When the reaction Ta(NH2)Br2* → TaBr2* + NH2* on N-terminated ε-TaN(10-11) is calculated with harmonic transition-state theory on RPBE//rev-vdW-DF2, the log10 of the rate constant of the forward reaction in s⁻¹ at 200 °C is 6.0, the log10 of the rate constant of the forward reaction in s⁻¹ at 300 °C is 7.2, the log10 of the rate constant of the forward reaction in s⁻¹ at 400 °C is 8.0 and the log10 k_b (s⁻¹ per site, unit coverages) at 300 °C is 4.4.
When the reaction Ti(NH2)(Cp)* → TiCp(NH)* + H* on N/Ti-terminated TiN(100) is calculated with harmonic transition-state theory on r2SCAN+rVV10//rev-vdW-DF2 (remark: the same calculation in rev-vdW-DF2 missed its lab check on barriers), the log10 of the rate constant of the forward reaction in s⁻¹ at 200 °C is 2.8, the log10 of the rate constant of the forward reaction in s⁻¹ at 300 °C is 4.5, the log10 of the rate constant of the forward reaction in s⁻¹ at 400 °C is 5.8 and the log10 k_b (s⁻¹ per site, unit coverages) at 300 °C is 6.8.
We ran harmonic transition-state theory on r2SCAN+rVV10//rev-vdW-DF2 on the reaction Ti(Cp)* → Ti* + (Cp)* on Si-terminated TiSi(210) (axes b < c < a) (remark: the same calculation in rev-vdW-DF2 missed its lab check on barriers; DFT didn't follow the whole path) and found that its log10 of the rate constant of the forward reaction in s⁻¹ at 200 °C is -8.5, its log10 of the rate constant of the forward reaction in s⁻¹ at 300 °C is -4.7, its log10 of the rate constant of the forward reaction in s⁻¹ at 400 °C is -2.1 and its log10 k_b (s⁻¹ per site, unit coverages) at 300 °C is 10.3.
We ran harmonic transition-state theory on RPBE//rev-vdW-DF2 on cyclo[CCCH₂CH₂CH(O)CH]* → CCH₂CH₂CH(O)CHC* on Ru(0001) and found that its log10 of the rate constant of the forward reaction in s⁻¹ at 200 °C is 9.2, its log10 of the rate constant of the forward reaction in s⁻¹ at 300 °C is 9.8, its log10 of the rate constant of the forward reaction in s⁻¹ at 400 °C is 10.3 and its decadic logarithm of the backward rate coefficient in s⁻¹ at 300 °C is 2.8.
We ran harmonic transition-state theory on RPBE//rev-vdW-DF2 on the dissociation step *SiH₂OH → *SiH₂ + *OH on the (110) facet of Mo and found that its log10 of the rate constant of the forward reaction in s⁻¹ at 200 °C is 4.8, its log10 of the rate constant of the forward reaction in s⁻¹ at 300 °C is 6.1, its log10 of the rate constant of the forward reaction in s⁻¹ at 400 °C is 7.0 and its log10 k_b (s⁻¹ per site, unit coverages) at 300 °C is 5.2.
When the transfer of hfac from adsorbed Rh(hfac)(CO)₂ to the Rh(211) surface to leave adsorbed Rh(CO)₂ (hfac: hexafluoroacetylacetonate) is calculated with harmonic transition-state theory on optB88-vdW//rev-vdW-DF2 (remark: the same calculation in rev-vdW-DF2 missed its lab check on barriers; DFT didn't follow the whole path), the log10 of the rate constant of the forward reaction in s⁻¹ at 200 °C is 6.9, the log10 of the rate constant of the forward reaction in s⁻¹ at 300 °C is 8.0, the log10 of the rate constant of the forward reaction in s⁻¹ at 400 °C is 8.7, the log10 k_b (s⁻¹ per site, unit coverages) at 300 °C is 6.0 and the reactive sticking coefficient at 300 °C (log10) is 0.0.
When the elementary step AlBrI* → AlI* + Br* on the Al-terminated (110) surface of γ-TiAl is calculated with harmonic transition-state theory on optB88-vdW//rev-vdW-DF2 (remark: the same calculation in rev-vdW-DF2 missed its lab check on barriers), the log10 of the rate constant of the forward reaction in s⁻¹ at 200 °C is 9.5, the log10 of the rate constant of the forward reaction in s⁻¹ at 300 °C is 10.0, the log10 of the rate constant of the forward reaction in s⁻¹ at 400 °C is 10.3 and the log10 k_b (s⁻¹ per site, unit coverages) at 300 °C is 11.6.
We ran harmonic transition-state theory on RPBE//rev-vdW-DF2 on the reaction TaCp(CO)* → Ta(CO)* + (Cp)* on Si-terminated TaSi2(10-12) (remark: the surface itself rearranges; the barrier may be too low, as DFT didn't follow the whole path; a much lower path may exist; DFT didn't follow the whole path) and found that its log10 of the rate constant of the forward reaction in s⁻¹ at 200 °C is -19.8, its log10 of the rate constant of the forward reaction in s⁻¹ at 300 °C is -14.0, its log10 of the rate constant of the forward reaction in s⁻¹ at 400 °C is -9.9 and its log10 k_b (s⁻¹ per site, unit coverages) at 300 °C is -3.4.
When the elementary step Rh(CH₂CHCH₂)₂(CH₂CHCH)* → Rh(CH₂CHCH₂)₂* + CH₂CHCH* on RhAl(110) with mixed Al/Rh termination is calculated with harmonic transition-state theory on RPBE//rev-vdW-DF2, the log10 of the rate constant of the forward reaction in s⁻¹ at 200 °C is 10.2, the log10 of the rate constant of the forward reaction in s⁻¹ at 300 °C is 10.9, the log10 of the rate constant of the forward reaction in s⁻¹ at 400 °C is 11.3 and the log10 k_b (s⁻¹ per site, unit coverages) at 300 °C is 6.6.
When CH₂C* + O* -> CHC* + OH* on Cu (111) is calculated with harmonic transition-state theory on rev-vdW-DF2 (remark: this method missed its lab check on barriers), the log10 of the forward rate coefficient in s⁻¹ per surface site at 200 °C, for unit coverages of the reactants is 6.2, the log10 of the forward rate coefficient in s⁻¹ per surface site at 300 °C, for unit coverages of the reactants is 7.4, the log10 of the forward rate coefficient in s⁻¹ per surface site at 400 °C, for unit coverages of the reactants is 8.2 and the log10 k_b (s⁻¹ per site, unit coverages) at 300 °C is 5.2.
We ran harmonic transition-state theory on rev-vdW-DF2 on the reaction SiCl3N(CH3)2* → N(CH3)2* + SiCl3* on Si-terminated Mo5Si3(110) (remark: this method missed its lab check on barriers; only an estimate, as no saddle converged; further bonds break past the saddle) and found that its log10 of the rate constant of the forward reaction in s⁻¹ at 200 °C is 5.5, its log10 of the rate constant of the forward reaction in s⁻¹ at 300 °C is 6.5, its log10 of the rate constant of the forward reaction in s⁻¹ at 400 °C is 7.2, its log10 k_b (s⁻¹ per site, unit coverages) at 300 °C is -4.2 and its reactive sticking coefficient at 300 °C (log10) is -6.3.
When the reaction AlH2(N(CH3)2)* → AlH(N(CH3)2)* + H* on Al/Sc-terminated Al3Sc(111) is calculated with harmonic transition-state theory on optB88-vdW//rev-vdW-DF2 (remark: the same calculation in rev-vdW-DF2 missed its lab check on barriers), the log10 of the rate constant of the forward reaction in s⁻¹ at 200 °C is 10.2, the log10 of the rate constant of the forward reaction in s⁻¹ at 300 °C is 10.8, the log10 of the rate constant of the forward reaction in s⁻¹ at 400 °C is 11.3, the log10 k_b (s⁻¹ per site, unit coverages) at 300 °C is 9.1 and the reactive sticking coefficient at 300 °C (log10) is 0.0.
We ran harmonic transition-state theory on r2SCAN+rVV10//rev-vdW-DF2 on the dissociation of adsorbed CH₃C(CH₂)(CH₃)NH₂ into adsorbed CH₃C(CH)(CH₃)NH₂ and H on Ni(111) (remark: the same calculation in rev-vdW-DF2 missed its lab check on barriers) and found that its log10 of the rate constant of the forward reaction in s⁻¹ at 200 °C is 9.1, its log10 of the rate constant of the forward reaction in s⁻¹ at 300 °C is 9.9, its log10 of the rate constant of the forward reaction in s⁻¹ at 400 °C is 10.4 and its log10 k_b (s⁻¹ per site, unit coverages) at 300 °C is 7.0.
We ran harmonic transition-state theory on r2SCAN+rVV10//rev-vdW-DF2 on the breakup of surface-bound CH₃N into surface-bound CH₃ and N fragments on (021)-oriented, Si-terminated C49 TiSi₂ (crystal axes chosen so that a < c < b) (remark: the same calculation in rev-vdW-DF2 missed its lab check on barriers) and found that its log10 of the rate constant of the forward reaction in s⁻¹ at 200 °C is -5.0, its log10 of the rate constant of the forward reaction in s⁻¹ at 300 °C is -1.6, its log10 of the rate constant of the forward reaction in s⁻¹ at 400 °C is 0.8 and its log10 k_b (s⁻¹ per site, unit coverages) at 300 °C is -10.7.
When the conversion of adsorbed Al(C₂H₅)₂ and adsorbed TaF₅ into adsorbed Al(C₂H₅)₂F and adsorbed TaF₄ on Al-terminated Al₃Ta(110) is calculated with harmonic transition-state theory on RPBE//rev-vdW-DF2, the log10 of the forward rate coefficient in s⁻¹ per surface site at 200 °C, for unit coverages of the reactants is 10.1, the log10 of the forward rate coefficient in s⁻¹ per surface site at 300 °C, for unit coverages of the reactants is 10.4, the log10 of the forward rate coefficient in s⁻¹ per surface site at 400 °C, for unit coverages of the reactants is 10.6 and the log10 k_b (s⁻¹ per site, unit coverages) at 300 °C is 4.1.
We ran harmonic transition-state theory on RPBE//rev-vdW-DF2 on the Langmuir–Hinshelwood step cyclo[CCCH₂CH₂CCHCH₂CH₂](a) + O(a) → cyclo[CCCH₂CH₂CCCH₂CH₂](a) + OH(a) over Ir(211) (remark: a much lower path may exist) and found that its log10 of the forward rate coefficient in s⁻¹ per surface site at 200 °C, for unit coverages of the reactants is -10.7, its log10 of the forward rate coefficient in s⁻¹ per surface site at 300 °C, for unit coverages of the reactants is -6.6, its log10 of the forward rate coefficient in s⁻¹ per surface site at 400 °C, for unit coverages of the reactants is -3.6 and its log10 k_b (s⁻¹ per site, unit coverages) at 300 °C is 0.9.
We ran harmonic transition-state theory on optB88-vdW//rev-vdW-DF2 on the reaction Mo(NH)F3* → Mo(NH)F2* + F* on Mo/N-terminated β-Mo2N(001) (remark: the same calculation in rev-vdW-DF2 missed its lab check on barriers) and found that its log10 of the rate constant of the forward reaction in s⁻¹ at 200 °C is 2.5, its log10 of the rate constant of the forward reaction in s⁻¹ at 300 °C is 4.4, its log10 of the rate constant of the forward reaction in s⁻¹ at 400 °C is 5.8 and its log10 k_b (s⁻¹ per site, unit coverages) at 300 °C is 7.6.
When scission of chemisorbed SiHCl into adsorbed SiCl and adsorbed H on CsCl-type RuSi(110) with Ru/Si termination is calculated with harmonic transition-state theory on optB88-vdW//rev-vdW-DF2 (remark: the same calculation in rev-vdW-DF2 missed its lab check on barriers), the log10 of the rate constant of the forward reaction in s⁻¹ at 200 °C is 9.3, the log10 of the rate constant of the forward reaction in s⁻¹ at 300 °C is 10.0, the log10 of the rate constant of the forward reaction in s⁻¹ at 400 °C is 10.5 and the log10 k_b (s⁻¹ per site, unit coverages) at 300 °C is 10.3.
We ran harmonic transition-state theory on RPBE//rev-vdW-DF2 on H loss from H₂O* to give OH* and H* on the Si-terminated (10-11) facet of hexagonal-phase MoSi₂ and found that its log10 of the rate constant of the forward reaction in s⁻¹ at 200 °C is 8.9, its log10 of the rate constant of the forward reaction in s⁻¹ at 300 °C is 9.5, its log10 of the rate constant of the forward reaction in s⁻¹ at 400 °C is 9.9, its log10 k_b (s⁻¹ per site, unit coverages) at 300 °C is 1.0 and its reactive sticking coefficient at 300 °C (log10) is -6.3.
When the dissociation step *CHNH₂ → *NH₂ + *CH on the (110) facet of W is calculated with harmonic transition-state theory on rev-vdW-DF2 (remark: this method missed its lab check on barriers), the log10 of the rate constant of the forward reaction in s⁻¹ at 200 °C is 8.8, the log10 of the rate constant of the forward reaction in s⁻¹ at 300 °C is 9.6, the log10 of the rate constant of the forward reaction in s⁻¹ at 400 °C is 10.2 and the log10 k_b (s⁻¹ per site, unit coverages) at 300 °C is -4.6.
We ran harmonic transition-state theory on RPBE//rev-vdW-DF2 on Al(C₂H₅)(CH₃)(ads) → Al(C₂H₅)(ads) + CH₃(ads) on Al₃Ti(110) with Al termination (remark: no saddle, as the path falls straight to the products) and found that its log10 of the rate constant of the forward reaction in s⁻¹ at 200 °C is 11.6, its log10 of the rate constant of the forward reaction in s⁻¹ at 300 °C is 11.7, its log10 of the rate constant of the forward reaction in s⁻¹ at 400 °C is 11.8 and its log10 k_b (s⁻¹ per site, unit coverages) at 300 °C is 10.5.
We ran harmonic transition-state theory on r2SCAN+rVV10//rev-vdW-DF2 on the elementary step AlI₃* → AlI₂* + I* over Al/Ni-terminated NiAl(110) with 12.8 Al adatoms per nm² (surface cell area 0.94 nm²) (remark: the same calculation in rev-vdW-DF2 missed its lab check on clean surfaces' barriers; may be too fast, as any rise to the separated fragments isn't counted) and found that its log10 of the rate constant of the forward reaction in s⁻¹ at 200 °C is 9.1, its log10 of the rate constant of the forward reaction in s⁻¹ at 300 °C is 9.8, its log10 of the rate constant of the forward reaction in s⁻¹ at 400 °C is 10.2 and its reactive sticking coefficient at 300 °C (log10) is 0.0.
When the reaction Ni(CH2CHCH2)(Cp)* → Ni(CH2CCH2)(Cp)* + H* on Ni-terminated δ-Ni2Si(100) (axes b < a < c) is calculated with harmonic transition-state theory on optB88-vdW//rev-vdW-DF2 (remark: the same calculation in rev-vdW-DF2 missed its lab check on barriers; the barrier may be too low, as DFT didn't follow the whole path; DFT didn't follow the whole path), the log10 of the rate constant of the forward reaction in s⁻¹ at 200 °C is -2.6, the log10 of the rate constant of the forward reaction in s⁻¹ at 300 °C is 0.2, the log10 of the rate constant of the forward reaction in s⁻¹ at 400 °C is 2.2, the log10 k_b (s⁻¹ per site, unit coverages) at 300 °C is 2.8 and the reactive sticking coefficient at 300 °C (log10) is 0.0.
We ran harmonic transition-state theory on RPBE//rev-vdW-DF2 on SiFN(CH₃)₂(ads) → SiN(CH₃)₂(ads) + F(ads) on Si-terminated RhSi(011) (MnP type, axes b < a < c) and found that its log10 of the rate constant of the forward reaction in s⁻¹ at 200 °C is 7.0, its log10 of the rate constant of the forward reaction in s⁻¹ at 300 °C is 8.2, its log10 of the rate constant of the forward reaction in s⁻¹ at 400 °C is 9.1 and its log10 k_b (s⁻¹ per site, unit coverages) at 300 °C is 10.9.
When CH₂CCHCCH₂* dissociation to CH₂CCHCCH* + H* on Si-terminated PtSi(011) (cell axes ordered b < a < c) is calculated with harmonic transition-state theory on r2SCAN+rVV10//rev-vdW-DF2 (remark: the same calculation in rev-vdW-DF2 missed its lab check on barriers), the log10 of the rate constant of the forward reaction in s⁻¹ at 200 °C is 0.6, the log10 of the rate constant of the forward reaction in s⁻¹ at 300 °C is 2.6, the log10 of the rate constant of the forward reaction in s⁻¹ at 400 °C is 4.0 and the log10 k_b (s⁻¹ per site, unit coverages) at 300 °C is -1.5.
When the reaction MoI* + H* → Mo* + HI* on Si-terminated Mo3Si(110) is calculated with harmonic transition-state theory on optB88-vdW//rev-vdW-DF2 (remark: the same calculation in rev-vdW-DF2 missed its lab check on barriers; probably too high; no saddle, and the path may rise further), the log10 of the forward rate coefficient in s⁻¹ per surface site at 200 °C, for unit coverages of the reactants is -4.9, the log10 of the forward rate coefficient in s⁻¹ per surface site at 300 °C, for unit coverages of the reactants is -1.4, the log10 of the forward rate coefficient in s⁻¹ per surface site at 400 °C, for unit coverages of the reactants is 1.0 and the log10 k_b (s⁻¹ per site, unit coverages) at 300 °C is 12.6.
When the surface dissociation step CHCCH* + * → CHCC* + H* on Co/Si-terminated CoSi₂(110) is calculated with harmonic transition-state theory on rev-vdW-DF2 (remark: this method missed its lab check on barriers), the log10 of the rate constant of the forward reaction in s⁻¹ at 200 °C is 6.5, the log10 of the rate constant of the forward reaction in s⁻¹ at 300 °C is 7.7, the log10 of the rate constant of the forward reaction in s⁻¹ at 400 °C is 8.5 and the log10 k_b (s⁻¹ per site, unit coverages) at 300 °C is 7.5.
We ran harmonic transition-state theory on optB88-vdW//rev-vdW-DF2 on the reaction Al(C2H5)F* → AlF* + C2H5* on Al-terminated RuAl(100) (remark: the same calculation in rev-vdW-DF2 missed its lab check on barriers) and found that its log10 of the rate constant of the forward reaction in s⁻¹ at 200 °C is 8.2, its log10 of the rate constant of the forward reaction in s⁻¹ at 300 °C is 9.0, its log10 of the rate constant of the forward reaction in s⁻¹ at 400 °C is 9.6 and its log10 k_b (s⁻¹ per site, unit coverages) at 300 °C is 11.1.
We ran harmonic transition-state theory on r2SCAN+rVV10//rev-vdW-DF2 on the reaction SiH3OCH3* → SiH2OCH3* + H* on Si-terminated NbSi2(10-12) (remark: the same calculation in rev-vdW-DF2 missed its lab check on barriers) and found that its log10 of the rate constant of the forward reaction in s⁻¹ at 200 °C is 13.0, its log10 of the rate constant of the forward reaction in s⁻¹ at 300 °C is 13.1, its log10 of the rate constant of the forward reaction in s⁻¹ at 400 °C is 13.1 and its reactive sticking coefficient at 300 °C (log10) is 0.0.
We ran harmonic transition-state theory on r2SCAN+rVV10//rev-vdW-DF2 on the reaction CH2NH* → CH2* + NH* on Si-terminated NiSi2(111) (remark: the same calculation in rev-vdW-DF2 missed its lab check on barriers) and found that its log10 of the rate constant of the forward reaction in s⁻¹ at 200 °C is -2.6, its log10 of the rate constant of the forward reaction in s⁻¹ at 300 °C is 0.2, its log10 of the rate constant of the forward reaction in s⁻¹ at 400 °C is 2.1, its log10 k_b (s⁻¹ per site, unit coverages) at 300 °C is 5.0 and its reactive sticking coefficient at 300 °C (log10) is -4.0.
When surface decomposition of CH₃O* to CH₃* + O* on the Si termination of tetragonal-phase WSi₂(112) is calculated with harmonic transition-state theory on optB88-vdW//rev-vdW-DF2 (remark: the same calculation in rev-vdW-DF2 missed its lab check on barriers; the surface itself rearranges), the log10 of the rate constant of the forward reaction in s⁻¹ at 200 °C is -5.8, the log10 of the rate constant of the forward reaction in s⁻¹ at 300 °C is -2.4, the log10 of the rate constant of the forward reaction in s⁻¹ at 400 °C is 0.0 and the log10 k_b (s⁻¹ per site, unit coverages) at 300 °C is -11.6.
We ran harmonic transition-state theory on r2SCAN+rVV10//rev-vdW-DF2 on the reaction Hf(N(CH3)2)N* → HfN* + N(CH3)2* on Hf/N-terminated HfN(100) (remark: the same calculation in rev-vdW-DF2 missed its lab check on barriers; the program warned about an electronic state) and found that its log10 of the rate constant of the forward reaction in s⁻¹ at 200 °C is 2.8, its log10 of the rate constant of the forward reaction in s⁻¹ at 300 °C is 4.6, its log10 of the rate constant of the forward reaction in s⁻¹ at 400 °C is 5.8 and its log10 k_b (s⁻¹ per site, unit coverages) at 300 °C is 8.5.